[PBE0+D3(BJ)-ATM] tetragonal VHfZrNbO₈ (#82) (remark: doubtful: it includes the strain energy of another functional's geometry): ΔE_mix vs. I4̄ VHf₂NbO₈ and I4̄ VZr₂NbO₈ = 0.632 meV atom⁻¹